intermetallic TiNi2Al9 (P-1, #2) by PET-OMat-S (machine-learned potential) (remark: doubtful: the cell and its end members may not have kept one structure) → formation energy referenced to the C2/m phases of NiAl3 and TiAl3 43.86 meV per atom